B3LYP-D4/C-PCM with no outer waters predicts that [InBr(H$_2$O)$_5$]²⁺(aq) (geometry: octahedral, multiplicity: 1) has a r(In–Br) of 2.543 Å and a distance between indium and the coordinated water oxygen of 2.237 Å.